Simulation summary

Formula & Symmetry & Case & Theory & Result & lab value \\
\hline
Fe3Pd8 & C2/m & - & r2SCAN meta-GGA & bulk modulus 184 GPa & - \\
GeSi$_{2}$O$_{6}$ & No. 5 & - & r2SCAN meta-GGA & bulk modulus 42 GPa & - \\
KScTe2 & R-3m & - & HSE06 hybrid DFT & calculated least direct gap 2.25 eV & - \\
Ti5NbC6 & C2/m & - & r2SCAN meta-GGA & energy of formation -0.9 eV per atom & - \\
OsSbS & No. 14 & - & r2SCAN+rVV10 & volume 18 Å³ per atom & - \\
Cu$_{2}$Au$_{5}$ & No. 139 & (0 0 1) facet & r2SCAN meta-GGA & work function 5.0 eV & - \\
FeCo5Ga6 & Immm & - & r2SCAN meta-GGA & bulk modulus 161 GPa & - \\
CaNi$_{2}$Ge$_{2}$ & No. 139 & (0 0 1) facet, another termination, nonmagnetic calculation & DFT (PBEsol) & work function 2.5 eV & - \\
gray As & R-3m & - & r2SCAN+rVV10 & calculated band gap 0.0 eV & As (amorphous): band gap 1.18 eV (300 K) \\
L12 ZrIr$_{3}$ & - & - & r2SCAN meta-GGA & energy given off on taking up H2 0.00 eV per molecule; mass that the first step takes up as H2 0.00 % & - \\
CrTiO$_{4}$ & No. 109 & bands: r2scan, kelvin: 600 & r2SCAN+DMFT on the frontier bands at 600 K, paramagnetic & lasting local moment by DMFT on the frontier bands 2 μB & - \\
CuCrZrSe4 & Imma & - & r2SCAN meta-GGA & bulk modulus 75 GPa & - \\
FeO & No. 15 & - & PBEsol+DMFT at 600 K & magnetic ions' share of the states at the poorer edge of that gap 0.00 % & - \\
CeZnSn & No. 194 & - & r2SCAN meta-GGA & calculated band gap 0.0 eV & - \\
BiCrTeO$_{6}$ & No. 163 & - & r2SCAN meta-GGA & bulk modulus 152 GPa & - \\
Si2Se & Pmmn & - & rev-vdW-DF2 & energy of formation -0.1 eV per atom & - \\